Calculated properties

GaAs (F-43m), interstitial O at the As core of the perfect 60° dislocation, Burgers vector 1/2⟨110⟩, line along ⟨110⟩, glide plane (111), core structure: glide set, with a 5/7 ring and a single period, one defect per 16.0 Å of line
functional: r2SCAN
remark: not checked against measurements
+2/0 charge-state transition energy at the dislocation core, referenced to the bulk valence band edge: 0.44 eV

silicon (Si) (Fd-3m), Se_Si at a Lomer edge dislocation, Burgers vector 1/2⟨110⟩, line along ⟨110⟩, glide plane (001), core structure: 5/7 ring, one defect per 15.4 Å of line
functional: r2SCAN
remark: not checked against measurements; the crystal between the cell's cores is strongly sheared
+1/0 charge-state transition energy at the dislocation core, referenced to the bulk valence band edge: 0.34 eV
charge transition level ε(+2/+1) in the bulk, relative to the VBM: 0.23 eV
charge transition level ε(+1/0) in the bulk, relative to the VBM: 0.58 eV

indium phosphide (InP) (F-43m), vacancy on the P sublattice at the In core of the perfect 60° dislocation, Burgers vector 1/2⟨110⟩, line along ⟨110⟩, glide plane (111), core structure: glide set, with a 5/7 ring and a single period, one defect per 16.7 Å of line
functional: r2SCAN
remark: not checked against measurements; includes the potential of a charged line, which depends on the cell
+1/-1 charge-state transition energy at the dislocation core, referenced to the bulk valence band edge: 0.43 eV

silicon carbide (SiC) (F-43m), Si_C at the C core of the 90° Shockley partial dislocation, Burgers vector 1/6⟨112⟩, line along ⟨110⟩, glide plane (111), core structure: glide set, with the double-period reconstruction, one defect per 12.3 Å of line
functional: r2SCAN
remark: not checked against measurements
charge transition level ε(+1/0) in the bulk, relative to the VBM: 0.12 eV